At the r2SCAN+U level, BaMgCoF7 [P21/c] shows an electrons per atom (filled shells, Ba 5p) of 6.0, a band centre from the valence band top (filled shells, Ba 5p) of -8.63 eV, an electrons per atom (filled shells, Co 3d) of 6.6, a band centre from the valence band top (filled shells, Co 3d) of -4.25 eV, an electrons per atom (filled shells, F 2p) of 5.8 and a band centre from the valence band top (filled shells, F 2p) of -1.87 eV.